* La2LuRhO6 [P21/c]: r²SCAN 5d orbital population per La atom (occupied states) 1.1, barycentre of the filled part of the La 5d band referenced to the valence band edge Ev -3.87 eV, 4f orbital population per La atom (occupied states) 0.2, barycentre of the filled part of the La 4f band referenced to the valence band edge Ev -2.82 eV, 5d orbital population per Lu atom (occupied states) 1.2, barycentre of the filled part of the Lu 5d band referenced to the valence band edge Ev -3.96 eV
* monoclinic K3FeS3 [P2_1/c, no. 14]: r2SCAN+rVV10 3p orbital population per K atom (occupied states) 6.0, barycentre of the filled part of the K 3p band referenced to the valence band edge Ev -13.32 eV, 3d orbital population per Fe atom (occupied states) 6.3, barycentre of the filled part of the Fe 3d band referenced to the valence band edge Ev -3.51 eV, 3p orbital population per S atom (occupied states) 5.1, barycentre of the filled part of the S 3p band referenced to the valence band edge Ev -1.61 eV
* CsLu2CuS4 [Cmcm]: r²SCAN 5p orbital population per Cs atom (occupied states) 6.0, barycentre of the filled part of the Cs 5p band referenced to the valence band edge Ev -8.18 eV, 5d orbital population per Lu atom (occupied states) 1.9, 4f orbital population per Lu atom (occupied states) 14, barycentre of the filled part of the Lu 4f band referenced to the valence band edge Ev -5.00 eV, 3d orbital population per Cu atom (occupied states) 9.7
* cubic K3NbTe4 [I-43m, no. 217]: r2SCAN+rVV10 5p orbital population per Te atom (occupied states) 4.7, barycentre of the filled part of the Te 5p band referenced to the valence band edge Ev -1.48 eV
* orthorhombic In3Ga4Sn4 [Amm2, no. 38]: r²SCAN 4p orbital population per Ga atom (occupied states) 1.9, occupied Ga 4p band center relative to the Fermi level -4.06 eV, 5s orbital population per Sn atom (occupied states) 1.6, occupied Sn 5s band center relative to the Fermi level -6.52 eV, 5p orbital population per Sn atom (occupied states) 2.3, occupied Sn 5p band center relative to the Fermi level -3.22 eV
* triclinic C10H16CoO10 [P-1, no. 2]: r2SCAN+U+rVV10 2p orbital population per O atom (occupied states) 4.8, barycentre of the filled part of the O 2p band referenced to the valence band edge Ev -4.83 eV
* RbPdVS4 [I4/mcm]: r2SCAN+rVV10 4p orbital population per Rb atom (occupied states) 6.0, barycentre of the filled part of the Rb 4p band referenced to the valence band edge Ev -10.02 eV, 4d orbital population per Pd atom (occupied states) 8.8, barycentre of the filled part of the Pd 4d band referenced to the valence band edge Ev -2.42 eV, 3d orbital population per V atom (occupied states) 3.8, barycentre of the filled part of the V 3d band referenced to the valence band edge Ev -2.56 eV
* orthorhombic Sc6Mg5Sn [Cmmm, no. 65]: r²SCAN 3d orbital population per Sc atom (occupied states) 2.1, occupied Sc 3d band center relative to the Fermi level -1.05 eV, 5s orbital population per Sn atom (occupied states) 1.5, occupied Sn 5s band center relative to the Fermi level -7.81 eV, 5p orbital population per Sn atom (occupied states) 3.6, occupied Sn 5p band center relative to the Fermi level -2.63 eV
* LaCoNb2N4 [Cmcm]: r²SCAN 4d orbital population per Nb atom (occupied states) 3.2, occupied Nb 4d band center relative to the Fermi level -4.43 eV, 2p orbital population per N atom (occupied states) 4.0, occupied N 2p band center relative to the Fermi level -4.98 eV
* cubic Mg2PtCu [Fm-3m, no. 225]: r²SCAN 5d orbital population per Pt atom (occupied states) 9.5, occupied Pt 5d band center relative to the Fermi level -3.42 eV, 3d orbital population per Cu atom (occupied states) 9.9, occupied Cu 3d band center relative to the Fermi level -3.04 eV
* orthorhombic SrCa4Pd [Immm, no. 71]: r²SCAN 4d orbital population per Pd atom (occupied states) 9.7, occupied Pd 4d band center relative to the Fermi level -3.04 eV
* Mn2Rh9Cu [P4/mmm]: r²SCAN 3d orbital population per Mn atom (occupied states) 5.5, occupied Mn 3d band center relative to the Fermi level -2.76 eV, 4d orbital population per Rh atom (occupied states) 8.3, occupied Rh 4d band center relative to the Fermi level -2.76 eV, 3d orbital population per Cu atom (occupied states) 9.7, occupied Cu 3d band center relative to the Fermi level -2.67 eV
* orthorhombic Ti5TaRu6 [Immm, no. 71]: r²SCAN 3d orbital population per Ti atom (occupied states) 2.7, occupied Ti 3d band center relative to the Fermi level -2.97 eV, 5d orbital population per Ta atom (occupied states) 3.8, occupied Ta 5d band center relative to the Fermi level -3.73 eV, 4d orbital population per Ru atom (occupied states) 7.4, occupied Ru 4d band center relative to the Fermi level -3.36 eV
* Ba4As2O [Cmce]: r2SCAN+rVV10 5p orbital population per Ba atom (occupied states) 5.9, barycentre of the filled part of the Ba 5p band referenced to the valence band edge Ev -13.10 eV, 4s orbital population per As atom (occupied states) 1.8, barycentre of the filled part of the As 4s band referenced to the valence band edge Ev -8.79 eV, 4p orbital population per As atom (occupied states) 4.9, barycentre of the filled part of the As 4p band referenced to the valence band edge Ev -0.83 eV
* hexagonal Zr6FeSi2 [P-62m, no. 189]: r²SCAN 4d orbital population per Zr atom (occupied states) 3.1, occupied Zr 4d band center relative to the Fermi level -1.60 eV, 3d orbital population per Fe atom (occupied states) 6.8, occupied Fe 3d band center relative to the Fermi level -2.32 eV, 3p orbital population per Si atom (occupied states) 3.1, occupied Si 3p band center relative to the Fermi level -2.53 eV
* Tl2Co3AcF12 [R-3]: r2SCAN+U 6s orbital population per Tl atom (occupied states) 1.8, occupied Tl 6s band center relative to the Fermi level -2.41 eV, 6p orbital population per Tl atom (occupied states) 0.4, occupied Tl 6p band center relative to the Fermi level -3.56 eV, 3d orbital population per Co atom (occupied states) 6.9, occupied Co 3d band center relative to the Fermi level -3.52 eV
* tetragonal VBe12 [I4/mmm, no. 139]: r²SCAN 3d orbital population per V atom (occupied states) 3.8, occupied V 3d band center relative to the Fermi level -1.69 eV
* triclinic GaHI4 [P-1, no. 2]: r2SCAN+rVV10 4s orbital population per Ga atom (occupied states) 1.1, barycentre of the filled part of the Ga 4s band referenced to the valence band edge Ev -6.91 eV, 4p orbital population per Ga atom (occupied states) 1.8, 1s orbital population per H atom (occupied states) 0.7, barycentre of the filled part of the H 1s band referenced to the valence band edge Ev -5.16 eV, 5p orbital population per I atom (occupied states) 5.1
* C9H16B10O [P-1]: r2SCAN+rVV10 2p orbital population per C atom (occupied states) 2.8, barycentre of the filled part of the C 2p band referenced to the valence band edge Ev -4.99 eV, 1s orbital population per H atom (occupied states) 0.8, barycentre of the filled part of the H 1s band referenced to the valence band edge Ev -4.36 eV, 2p orbital population per B atom (occupied states) 2.1, barycentre of the filled part of the B 2p band referenced to the valence band edge Ev -3.99 eV
* orthorhombic Ti6AlGe3 [Cmcm, no. 63]: r²SCAN 4p orbital population per Ge atom (occupied states) 3.1, occupied Ge 4p band center relative to the Fermi level -3.28 eV
* monoclinic K2Ba2US6 [C2/m, no. 12]: r2SCAN+rVV10 3p orbital population per K atom (occupied states) 6.0, barycentre of the filled part of the K 3p band referenced to the valence band edge Ev -12.94 eV, 5p orbital population per Ba atom (occupied states) 6.0, barycentre of the filled part of the Ba 5p band referenced to the valence band edge Ev -11.80 eV, 6d orbital population per U atom (occupied states) 2.9, 5f orbital population per U atom (occupied states) 2.7
* La2RuCu [Amm2]: r²SCAN 5d orbital population per La atom (occupied states) 2.2, occupied La 5d band center relative to the Fermi level -1.97 eV, 4f orbital population per La atom (occupied states) 0.2, occupied La 4f band center relative to the Fermi level -1.49 eV, 4d orbital population per Ru atom (occupied states) 7.5, occupied Ru 4d band center relative to the Fermi level -1.60 eV
* tetragonal Sc5Sn2As [I4/mcm, no. 140]: r²SCAN 4s orbital population per As atom (occupied states) 1.7, occupied As 4s band center relative to the Fermi level -11.30 eV, 4p orbital population per As atom (occupied states) 4.1, occupied As 4p band center relative to the Fermi level -3.35 eV
* C10H10Br2O2 [Cc]: r2SCAN+rVV10 2p orbital population per C atom (occupied states) 2.7, barycentre of the filled part of the C 2p band referenced to the valence band edge Ev -4.54 eV, 1s orbital population per H atom (occupied states) 0.7, barycentre of the filled part of the H 1s band referenced to the valence band edge Ev -4.63 eV, 2p orbital population per O atom (occupied states) 4.5, barycentre of the filled part of the O 2p band referenced to the valence band edge Ev -3.23 eV